{"compound": "Ge1 Hf1 N8 Si4", "space_group": "Pm, #6", "method": "GGA-PBEsol", "mean interatomic distance between germanium and its 4 nearest neighbouring atoms [Å]": 1.869, "mean interatomic distance between hafnium and its 4 nearest neighbouring atoms [Å]": 1.985}
{"compound": "C2 Ge1 Si7 Sn2", "space_group": "Cm, #8", "method": "GGA-PBE", "mean interatomic distance between germanium and its 4 nearest neighbouring atoms [Å]": 2.413, "mean interatomic distance between carbon and its 4 nearest neighbouring atoms [Å]": 2.102}
{"compound": "Ge1 O12 Si4 Sn1", "space_group": "C2, #5", "method": "GGA-PBEsol", "mean interatomic distance between germanium and its 4 nearest neighbouring atoms [Å]": 1.747, "mean interatomic distance between tin and its 4 nearest neighbouring atoms [Å]": 1.932}
{"compound": "K4Na4SiGe3As8", "space_group": "C2", "method": "GGA-PBE", "mean interatomic distance between germanium and its 4 nearest neighbouring atoms [Å]": 2.487, "mean interatomic distance between silicon and its 4 nearest neighbouring atoms [Å]": 2.406}